Computed values

r²SCAN gives F6Hg3Ir (space group P-31m, #162) a transparency bandwidth above the lowest plasmon energy of 0.11 eV, a hyperbolic bandwidth of 2.08 eV, a metric chroma (C*) of 4, a color coordinate L* of 83, an a* (+ red, − green) of -1 and a colour coordinate b* of 4.

r²SCAN gives Hg2Na (space group P6/mmm, #191) a transparency bandwidth above the lowest plasmon energy of 0.32 eV, a hyperbolic bandwidth of 0.31 eV, a metric chroma (C*) of 11, a color coordinate L* of 84, an a* (+ red, − green) of 1 and a colour coordinate b* of 11.

r²SCAN gives Li2PdSi (space group F-43m, #216) a transparency bandwidth above the lowest plasmon energy of 0.00 eV, a hyperbolic bandwidth of 0.00 eV, a metric chroma (C*) of 23, a color coordinate L* of 94, an a* (+ red, − green) of -4 and a colour coordinate b* of 23.

r²SCAN predicts that CaNi2As2 (space group I4/mmm) has a transparency bandwidth above the lowest plasmon energy of 0.00 eV, a hyperbolic bandwidth of 0.00 eV, a metric chroma (C*) of 15, a color coordinate L* of 76, an a* (+ red, − green) of -8 and a colour coordinate b* of 13.

r²SCAN predicts that NaW2O6 (space group P4/m) has a transparency bandwidth above the lowest plasmon energy of 1.42 eV, a hyperbolic bandwidth of 0.24 eV, a metric chroma (C*) of 37, a color coordinate L* of 41, an a* (+ red, − green) of 36 and a colour coordinate b* of 6.

r2SCAN+rVV10 gives Cl6Hg4Nb (space group P-31m, #162) a transparency bandwidth above the lowest plasmon energy of 0.00 eV, a hyperbolic bandwidth of 1.85 eV, a metric chroma (C*) of 29, a color coordinate L* of 64, an a* (+ red, − green) of 26 and a colour coordinate b* of 12.

r²SCAN gives BaAg5 (space group P6/mmm) a transparency bandwidth above the lowest plasmon energy of 0.00 eV, a hyperbolic bandwidth of 0.00 eV, a metric chroma (C*) of 7, a color coordinate L* of 88, an a* (+ red, − green) of -1 and a colour coordinate b* of 7.

r2SCAN+rVV10 gives Ir2KSb2 (space group I4/mmm, #139) a transparency bandwidth above the lowest plasmon energy of 0.00 eV, a hyperbolic bandwidth of 0.00 eV, a metric chroma (C*) of 8, a color coordinate L* of 73, an a* (+ red, − green) of -2 and a colour coordinate b* of 7.

r²SCAN predicts that BiK2Mg2Sb2 (space group P4/nmm, #129) has a transparency bandwidth above the lowest plasmon energy of 0.79 eV, a hyperbolic bandwidth of 1.59 eV, a metric chroma (C*) of 25, a color coordinate L* of 43, an a* (+ red, − green) of 11 and a colour coordinate b* of -23.

r²SCAN gives ordered K0.5Na0.5Cu2S2 (space group P2/m, #10) a transparency bandwidth above the lowest plasmon energy of 0.19 eV, a hyperbolic bandwidth of 1.39 eV, a metric chroma (C*) of 28, a color coordinate L* of 45, an a* (+ red, − green) of 22 and a colour coordinate b* of 17.

r2SCAN+rVV10 gives BaH8IrMg2 (space group P-3m1, #164) a transparency bandwidth above the lowest plasmon energy of 1.24 eV, a hyperbolic bandwidth of 0.09 eV, a metric chroma (C*) of 17, a color coordinate L* of 26, an a* (+ red, − green) of 0.00 and a colour coordinate b* of -17.

r2SCAN+rVV10 gives TaNbCCl2 (space group R3m) a transparency bandwidth above the lowest plasmon energy of 0.11 eV, a hyperbolic bandwidth of 0.22 eV, a metric chroma (C*) of 6, a color coordinate L* of 69, an a* (+ red, − green) of -1 and a colour coordinate b* of -6.

r²SCAN gives Ca3Hg2 (space group P4/mbm, #127) a transparency bandwidth above the lowest plasmon energy of 0.00 eV, a hyperbolic bandwidth of 0.00 eV, a metric chroma (C*) of 1, a color coordinate L* of 89, an a* (+ red, − green) of 1 and a colour coordinate b* of 1.

r²SCAN gives NaSrBiI2 (space group P4/nmm) a transparency bandwidth above the lowest plasmon energy of 0.62 eV, a hyperbolic bandwidth of 1.85 eV, a metric chroma (C*) of 51, a color coordinate L* of 58, an a* (+ red, − green) of 37 and a colour coordinate b* of 35.

r²SCAN predicts that AuInMg (space group F-43m, #216) has a transparency bandwidth above the lowest plasmon energy of 0.00 eV, a hyperbolic bandwidth of 0.00 eV, a metric chroma (C*) of 42, a color coordinate L* of 92, an a* (+ red, − green) of -11 and a colour coordinate b* of 40.

r2SCAN+rVV10 predicts that BrSZr (space group Pmmn, #59) has a transparency bandwidth above the lowest plasmon energy of 0.29 eV, a hyperbolic bandwidth of 1.91 eV, a metric chroma (C*) of 21, a color coordinate L* of 60, an a* (+ red, − green) of 20 and a colour coordinate b* of 6.

r2SCAN+rVV10 predicts that ArCl3Zr (space group P6_3/mmc, #194) has a transparency bandwidth above the lowest plasmon energy of 2.76 eV, a hyperbolic bandwidth of 1.91 eV, a metric chroma (C*) of 41, a color coordinate L* of 52, an a* (+ red, − green) of 19 and a colour coordinate b* of 37.

r2SCAN+rVV10 predicts that C2SeY2 (space group C2/m, #12) has a transparency bandwidth above the lowest plasmon energy of 0.00 eV, a hyperbolic bandwidth of 1.59 eV, a metric chroma (C*) of 12, a color coordinate L* of 68, an a* (+ red, − green) of -2 and a colour coordinate b* of 11.

r²SCAN predicts that Li2NiSb (space group F-43m, #216) has a transparency bandwidth above the lowest plasmon energy of 0.00 eV, a hyperbolic bandwidth of 0.00 eV, a metric chroma (C*) of 40, a color coordinate L* of 45, an a* (+ red, − green) of 28 and a colour coordinate b* of -28.

r²SCAN gives Br2F2Ta (space group Cmmm, #65) a transparency bandwidth above the lowest plasmon energy of 2.17 eV, a hyperbolic bandwidth of 1.64 eV, a metric chroma (C*) of 16, a color coordinate L* of 39, an a* (+ red, − green) of 15 and a colour coordinate b* of 2.

r²SCAN predicts that Al10Au3Pt2 (space group Immm, #71) has a transparency bandwidth above the lowest plasmon energy of 0.00 eV, a hyperbolic bandwidth of 0.00 eV, a metric chroma (C*) of 64, a color coordinate L* of 91, an a* (+ red, − green) of -10 and a colour coordinate b* of 63.

r2SCAN+rVV10 predicts that NaCu2S2 (space group P42/m) has a transparency bandwidth above the lowest plasmon energy of 0.00 eV, a hyperbolic bandwidth of 0.54 eV, a metric chroma (C*) of 9, a color coordinate L* of 52, an a* (+ red, − green) of 9 and a colour coordinate b* of 0.00.

r2SCAN+rVV10 gives FO3Ti2 (space group P4/mmm, #123) a transparency bandwidth above the lowest plasmon energy of 0.98 eV, a hyperbolic bandwidth of 1.30 eV, a metric chroma (C*) of 48, a color coordinate L* of 47, an a* (+ red, − green) of 46 and a colour coordinate b* of 16.

r²SCAN predicts that BaCdSb2 (space group I4/mmm) has a transparency bandwidth above the lowest plasmon energy of 0.00 eV, a hyperbolic bandwidth of 1.12 eV, a metric chroma (C*) of 12, a color coordinate L* of 64, an a* (+ red, − green) of -2 and a colour coordinate b* of -12.

r2SCAN+rVV10 predicts that Cu2Te2Tl (space group I4/mmm, #139) has a transparency bandwidth above the lowest plasmon energy of 0.00 eV, a hyperbolic bandwidth of 0.15 eV, a metric chroma (C*) of 12, a color coordinate L* of 66, an a* (+ red, − green) of -3 and a colour coordinate b* of -11.

r²SCAN gives MgPdSn (space group F-43m, #216) a transparency bandwidth above the lowest plasmon energy of 0.00 eV, a hyperbolic bandwidth of 0.00 eV, a metric chroma (C*) of 58, a color coordinate L* of 93, an a* (+ red, − green) of -14 and a colour coordinate b* of 56.

r²SCAN gives BrFY (space group P4/nmm, #129) a transparency bandwidth above the lowest plasmon energy of 2.78 eV, a hyperbolic bandwidth of 0.00 eV, a metric chroma (C*) of 19, a color coordinate L* of 67, an a* (+ red, − green) of 2 and a colour coordinate b* of 19.

r²SCAN predicts that Ba2PbSbO6 (space group Fm-3m) has a transparency bandwidth above the lowest plasmon energy of 1.36 eV, a hyperbolic bandwidth of 0.00 eV, a metric chroma (C*) of 14, a color coordinate L* of 41, an a* (+ red, − green) of -1 and a colour coordinate b* of -14.

r²SCAN predicts that Li3Cu2S3 (space group R-3m) has a transparency bandwidth above the lowest plasmon energy of 2.30 eV, a hyperbolic bandwidth of 0.71 eV, a metric chroma (C*) of 11, a color coordinate L* of 31, an a* (+ red, − green) of -3 and a colour coordinate b* of -11.

r²SCAN gives Rb4Te (space group R-3m, #166) a transparency bandwidth above the lowest plasmon energy of 1.42 eV, a hyperbolic bandwidth of 0.37 eV, a metric chroma (C*) of 30, a color coordinate L* of 22, an a* (+ red, − green) of 30 and a colour coordinate b* of -4.

r²SCAN gives Ba2O6TeTl (space group I4/m, #87) a transparency bandwidth above the lowest plasmon energy of 0.75 eV, a hyperbolic bandwidth of 0.00 eV, a metric chroma (C*) of 10, a color coordinate L* of 48, an a* (+ red, − green) of 0.00 and a colour coordinate b* of 10.

r²SCAN gives Hg2S6Ta3 (space group P-6m2, #187) a transparency bandwidth above the lowest plasmon energy of 0.58 eV, a hyperbolic bandwidth of 0.70 eV, a metric chroma (C*) of 5, a color coordinate L* of 63, an a* (+ red, − green) of 0.00 and a colour coordinate b* of 5.